Calculated properties

[r2SCAN+rVV10] bare monoclinic-phase HfO₂ (001) substrate, surface Hf atom (bonded to 4 O, and to 2 Cl of the adsorbate; 0.8 Å below the adsorbate-free surface's top heavy atom) beside reacted TaCl5 (split into Cl4Ta (on Hf and O) and Cl (on Hf)), coverage = 0.95/nm2 (remark: the surface is metastable, as it has a lower form; other products may be lower): min. Hf-O bond distance = 1.92 Å, longest Hf-O bond distance = 2.15 Å, minimum Hf–Cl bond distance to the adsorbed species = 2.56 Å, longest Hf–Cl bond length to the adsorbate = 2.84 Å
[hybrid DFT (HSE06)] ZB GaAs, defect pair of an O dopant on an As site and a Be dopant on a Ga site, charge -1, spin 1/2, about Cs symmetry, nucleus: Ga with 3 As at 2.46 Å, with the most spin (remark: this charge is never the stable one): net unpaired spin inside the atomic Voronoi polyhedron = 0.410 electrons, atomic s spin population ρs (PAW sphere) = 0.117 electrons, p-projected spin magnetization within the atom's PAW sphere = 0.195 electrons, atomic d spin population ρd (PAW sphere) = -0.002 electrons
[r2SCAN+rVV10] one Sc atom on free-standing monolayer 1H-MoTe2 with two Te vacancies, one in each face and as close as they can be, at the transition state for passing through: magnitude of z relative to the sheet midplane = 1.55 Å, electrons lost by Sc according to Bader charge analysis = 1.43 e, Hirshfeld-partitioned spin magnetization on Sc = 0.07 μ_B, N↑ − N↓ = 1 μ_B, nearest-neighbor Sc–Mo distance = 2.71 Å, nearest-neighbor Sc–Te distance = 2.96 Å
[HSE06-D3(BJ)//r2SCAN+rVV10] hydroxylated (101) face of α-cristobalite (SiO₂) bearing 4.9 Q³ silanols per nm², etch step (*NH)2(*O)SiF + HF(g) + H2O(g) → (*NH)2SiF2 + *OH + H2O(g) (HF breaking the Si-O back bond, with H2O as the proton's relay; NH in place of two of the site's O neighbours), simulation cell of 1.63 nm² (remark: not checked against measurements): total binding energy of the two coadsorbed reactants relative to the free molecules and surface (negative if bound) = -1.23 eV, E_rxn (non-interacting products minus non-interacting reactants) = 0.00 eV, ΔE_rxn (separated reactants → separated products, best site found) = -0.10 eV, ΔE (separated reactants → adsorbed products) = -0.72 eV, desorption energy E_des of the volatile product = 0.72 eV